Computed values

Within DFT (PBEsol), KRbC2O2 [Cmcm, #63] is found to have a calculated band gap E_g of 2.28 eV.
Within r²SCAN+rVV10, NTe [Cmcm, #63] (unrelaxed symmetry: Cmcm) is found to have a unit cell dimension a of 3.359 Å, a length of lattice vector b of 10.62 Å and a ρ of 6.249 g/cm³.